HSE predicts that the (12-1) surface of Y11Nb3O24 (P1) (ending in O over O, O and 5 O, from the bulk band edges) has an E_vac − E_VBM of 7.09 eV.
r²SCAN predicts that the Zn3Au2Rh(001) surface (P4/mmm, tetragonal) (terminated by half a layer of Zn over Au, Zn and Rh) has an electron work function of 3.91 eV.
r²SCAN gives the Nb4SnBa6O18(0001) surface (R-3m, rhombohedral) (terminated by Ba over 3 O) a surface energy of 0.65 J/m2.
r²SCAN predicts that the Sc3Se2S2(001) surface (C2/m, monoclinic) (terminated by Se over Sc) has an electron work function of 4.28 eV.
HSE predicts that the scheelite-type barium tungstate(001) surface (terminated by 2 O over BaW, from the bulk band edges) has an electron affinity (EA) of 1.77 eV.
r²SCAN+U+rVV10 gives the alpha-MnC2O4·2H2O(20-1) surface (terminated by 2 H over O and, on the other side, terminated by MnC2O4 over 2 H) an avg. surface energy γs of 0.35 J/m2 and a mean surface stress (fxx + fyy)/2 (tension positive) of 0.6 N/m.
HSE predicts that the (001) surface of K2PaF7 (C2/c) (ending in half a plane of F over half a plane of F and F, from the bulk band edges) has an E_vac − E_VBM of 10.66 eV.
PBE0 predicts that Mg on Hf's site next to W on Hf's site in monoclinic HfO2 (P21/c) (remark: the host may rearrange around Mg_Hf–W_Hf(+2)) has a charge-state transition level (2+/0) referenced to the VBM of 1.26 eV.
HSE predicts that the Na2Nb2P6O21(11-20) surface (P6_3/m, hexagonal) (terminated by 4 O over 2 O (out of P2O2), half a layer of O, 2 P (out of P2O2) and P4O, from the bulk band edges) has an E_vac − E_VBM of 11.46 eV.
HSE gives C on Al's site next to a vacancy of O in alpha-Al2O3 (R-3c) (remark: C_Al–v_O(-4) can rearrange into a lower defect; C_Al–v_O(-4) may not be converged; C_Al–v_O can rearrange into a lower defect; the host may rearrange around C_Al–v_O(-4); shallow levels aren't counted) a minimum stable defect charge q of -4 e.
r²SCAN with HSE06 band edges gives a Ga_Ge center in α-Ga4GeO8 (remark: further charges may be stable) a no-phonon line energy for electron trapping by the defect in charge state 0 of 2.92 eV, a relaxation energy for electron capture in charge state 0 of 1.13 eV, an average phonon energy for electron capture in charge state 0 of 56 meV, a lower bound on the HR factor for electron capture at charge 0 of 20.0, a classical activation energy for non-radiative electron capture by a centre of charge 0 of 0.71 eV and an Eem (radiative e⁻ capture, initial charge 0) of 1.79 eV.
r²SCAN+rVV10 with HSE06 band edges predicts that Br on Se's site in PdSe2 (P21/c) (remark: further charges may be stable) has a charge-state transition level (0/1-) referenced to the VBM of 0.75 eV and a charge-state transition level (0/1-) under the CBM of 0.29 eV.
r²SCAN with HSE06 band edges predicts that a V_Ti center in AlPd2Ti2Sb (I-42d, tetragonal) (remark: further charges may be stable) has a charge-state transition level (0/1-) referenced to the VBM of 0.40 eV, a charge-state transition level (0/1-) under the CBM of 0.46 eV, a charge-state transition level (1-/2-) referenced to the VBM of 0.55 eV, a charge-state transition level (1-/2-) under the CBM of 0.31 eV, a charge-state transition level (2-/3-) referenced to the VBM of 0.59 eV and a charge-state transition level (2-/3-) under the CBM of 0.27 eV.
r²SCAN+rVV10 with HSE06 band edges gives a V_Sn center in ordered SnTe0.5S1.5 (C2/m, monoclinic) (4i site, fractional coordinates 0.25, 0, 0.5, growth regime where this defect forms most readily) a defect formation energy at the valence band maximum (q = -2) of 4.25 eV.
r²SCAN predicts that the ordered Sr0.5Ca0.5O2(100) surface (C2, monoclinic) (terminated by half a layer of O over O) has a surface energy of 1.28 J/m2.
HSE gives a V_Al center in grossite (calcium dialuminate) (8f (0.12, 0.44, 0.74)) a charge-state transition level (2+/1+) referenced to the VBM of 0.14 eV, a charge-state transition level (2+/1+) under the CBM of 5.68 eV, a charge-state transition level (1+/0) referenced to the VBM of 1.43 eV, a charge-state transition level (1+/0) under the CBM of 4.40 eV, a charge-state transition level (0/1-) referenced to the VBM of 1.48 eV and a charge-state transition level (0/1-) under the CBM of 4.35 eV.